Q: What does r2SCAN+rVV10 give for the (021) surface of P (C2/m)?
A: The surface energy is 0.15 J/m2.

Q: What does rev-vdW-DF2 give for GaAsS3 (Cmc21)?
A: The density is 3.68 g/cm³.

Q: What does r2SCAN+rVV10 give for Al4CO4 (010) (Cmc21)?
A: The ionization potential is 5.50 eV.

Q: What does r2SCAN give for Ba3SrO4 (Amm2)?
A: The density is 5.73 g/cm³, the energy above competing phases is 35 meV/atom and the cohesive energy is 5.19 eV/atom.

Q: What does HSE06 give for Cu2MgSnTe4 (I-42m)?
A: The calculated least direct gap is 0.91 eV and the calculated band gap with spin-orbit coupling is 0.69 eV.

Task: estimate the r2SCAN result for Tl3AlF6 (R-3).
Answer: magnetic moment 0.00 μB/atom

Q: What does DD-r2SCANH with spin-orbit coupling give for BaIn4Se7 (Pmn21)?
A: The calculated band gap is 2.60 eV.

Q: What does r2SCAN give for Th3Ni2B2C3 (110) (I4/mmm) (spin polarization neglected)?
A: The work function is 3.00 eV.